* nickel gold tin antimonide NiAuSn8Sb10 (#65): PBEsol (remark: doubtful: the cell and its end members may not have kept one structure) E_mix (ref. AuSn4Sb5 and NiSn4Sb5, both I4/mmm) 2.967 meV atom⁻¹